SnNi2Te [No. 187] by r2SCAN -> dissimilarity of the filled nickel d states to those of copper 0.93 eV
nickel monoboride [No. 62] by r2SCAN -> dissimilarity of the filled nickel d states to those of copper 0.55 eV
NiZr2P2 [No. 194] by r2SCAN -> dissimilarity of the filled nickel d states to those of copper 0.35 eV
LaNi2As2 [I4/mmm] by r2SCAN -> dissimilarity of the filled nickel d states to those of copper 0.99 eV